When Sr3Ta2O3S4 (P63) is calculated with SevenNet-0 (machine-learned potential), the G_H is 18.83 GPa, the VRH Young's modulus is 49.97 GPa, the elastic stiffness constant C11 is 62.75 GPa, the elastic stiffness constant C12 is 34.04 GPa, the elastic stiffness constant C13 is 37.75 GPa and the elastic stiffness constant C33 is 99.53 GPa.
We ran HSE on Pb3SnS2Se2 (Pmm2) and found that its theoretical direct band gap is 0.378 eV.
We ran MEAM (force field) on Pt5Cu (P-62m) (remark: without LO-TO splitting) and found that its highest-frequency Γ mode without LO–TO splitting is 182 cm⁻¹.
We ran HSE on PdCuZn4 (C2/m) and found that its density of states N(E) averaged over approximately E_F ± 0.2 eV is 0.223 states/eV per atom.